Simulation summary

crystal & symmetry & functional & density [g/cm³] & energy above competing phases [meV/atom] \\
\hline
Cs2LiMoCl6 & R-3 & r²SCAN+U+rVV10 & 3.51 & 59 \\